Crystal	Symmetry	Functional	Result
Ag5SbS4	Cmc21	r²SCAN	total magnetic moment per atom 0.00 Bohr magnetons per atom
rhombohedral Na₂Pb₂O₃	R32, no. 155	r²SCAN	computed band gap 2.78 eV
triclinic Rb₂TeI₂Cl₄	P-1, no. 2	r2SCAN+rVV10	computed Eg (direct) 2.46 eV
rhombohedral vanadium tribromide (VBr₃)	R-3, no. 148	r2SCAN+rVV10	volume 27.3 Å^3/atom